Crystal, Symmetry, Case, Theory, Longitudinal stiffness coefficient in the linear elastic regime [GPa]
Rh, Fm-3m, "in uniaxial strain normal to (110), lateral lattice held", DFT (r2SCAN), 521
TiAl, "P4/mmm, #123", "L10 structure, in uniaxial strain normal to (100), lateral lattice held", DFT (r2SCAN), 189